{"formula": "bixbyite In2O3", "sg": "Ia-3", "case": "Mg on In's site next to a vacancy of O, charge +2, spin 1/2, on the In site with 6 O at a mean 2.19 Å, about C1 symmetry, nucleus: In with 5 O at 2.10 to 2.21 Å, 2.61 Å from the atom with the most spin", "xc": "DD-PBE0 on HSE06 geometries", "remark": "the isotropic part lacks core polarization", "isotropic ¹¹⁵In hyperfine coupling a [MHz]": -150, "axial ¹¹⁵In hyperfine coupling b (A∥ = a + 2b) [MHz]": 1.11}
{"formula": "InGaZnO4", "sg": "P2/m", "case": "N on O's site next to a vacancy of O, Ga and Zn ordered in rows, charge 0, spin 1/2, on the O site with 2 Ga and 2 Zn at a mean 1.99 Å and the O site with 2 Ga and 2 Zn at a mean 2.03 Å, about C1 symmetry, nucleus: In with 6 O at 2.14 to 2.22 Å, 3.6 Å from the atom with the most spin", "xc": "PBEsol on HSE06 geometries", "remark": "this charge is never the stable one; the isotropic part lacks core polarization", "isotropic ¹¹⁵In hyperfine coupling a [MHz]": 106, "axial ¹¹⁵In hyperfine coupling b (A∥ = a + 2b) [MHz]": 1.72}